DFT results

Compound	Case	Method	Remark	Result
clean AlN(10-10) surface	ordered monolayer of the phosphonic acid C2H7O3P (R-PO(OH)2 → RPO3H* + H*, R = ethyl, H* on a surface anion), Γ = 2.59 molecules nm⁻², 2/cell	r2SCAN+rVV10 on rev-vdW-DF2 geometries	not checked against measurements; protons moved, so the layer isn't quite the equation's product	reaction energy per molecule (from the uncoated surface and the gas, negative if favourable) -6.99 eV
clean InP(110) surface	reaction H2Se(g) → SeH* + H* (dissociative adsorption; SeH goes to the In atom and H to the P atom) at two bonded surface atoms (bare In and bare P), lateral cell area of 1.47 nm²	transition-state theory on r2SCAN+rVV10	this method missed its lab check on barriers	log10 of the rate of crossing the barrier in s⁻¹ (from the gas at 1 Torr, per free site, 400 °C) 4.2; log10 of the rate of crossing the barrier in s⁻¹ (from the gas at 1 Torr, per free site, 550 °C) 4.0; log10 of the rate of crossing the barrier in s⁻¹ (from the gas at 1 Torr, per free site, 700 °C) 3.8; log10 of the rate constant of crossing the barrier in s⁻¹ (from the adsorbed state, 400 °C) 8.4; log10 of the rate constant of crossing the barrier in s⁻¹ (from the adsorbed state, 550 °C) 9.3; log10 of the rate constant of crossing the barrier in s⁻¹ (from the adsorbed state, 700 °C) 9.9